NaGe28MoTe6Se24 [P1], element: Mo by r2SCAN, with a core hole => mean Mo 3d5/2 core-level binding energy from core-hole calculations 228.24 eV, ΔE_B of Mo 3d5/2 (max − min over sites) 0.00 eV